DFT results

thermal ALD of Mo on Mo(110) from MoO2Cl2, then Al(CH3)3, doses: 10 Pa for 2 s then 100 Pa for 10 s, with 5 s purges
functional: a mean-field microkinetic model on optB88-vdW//rev-vdW-DF2 (worse than guessing on published processes)
remark: this model missed its lab check; saturation is unsure, as dense layers rebuild the surface; no growth of Mo, with solid Al2O3 favoured; that may be false, as this functional puts deposition too far uphill; not yet steady
net growth per cycle (GPC) of Mo at 400 °C: 0.082 atoms/nm²